DFT results

cubic Cu (Fm-3m), Cl atom adsorption on the (100) surface, Cl adsorbed in the middle of the terrace on unreconstructed vicinal (9 -1 1), binding to 4 terrace Cu, 11.4 Å wide terraces, one Cl every 7.6 Å along the [011] step direction
functional: PBEsol
perpendicular distance d_⊥ above the bulk-terminated terrace: 1.59 Å
shortest Cl-Cu interatomic distance: 2.41 Å